{"formula": "rhombohedral Rb₆AsF₁₂", "sg": "R-3", "xc": "r2SCAN", "ΔE_f [eV per atom]": -2.6}